When HfSi<sub>2</sub>Ti (space group P2<sub>1</sub>/m, No. 11) is calculated with GGA-PBE, the E<sub>f</sub> is -0.77 eV/atom.
When Li<sub>3</sub>Sb (space group Fm-3m, No. 225) is calculated with TPSS (remark: doubtful: it includes the strain energy of another functional's geometry), the E<sub>f</sub> is -0.68 eV/atom.